Computed values

| compound | system | functional | volume per cation site [Å3] | unit-cell c/a ratio | mean u parameter |
|---|---|---|---|---|---|
| Ca and Hf co-doped wurtzite AlN (4.17% and 4.17% of cation sites, respectively) | stress-free, one quasi-random Al44Ca2Hf2N48 cell | r²SCAN+rVV10 | 21.56 | 1.587 | 0.3841 |